DFT results

* ordered Ge1.5Si1.5N4 (Imm2, No. 44), +3% (001) biaxial strain: mBJ theoretical Eg (direct) 3.210 eV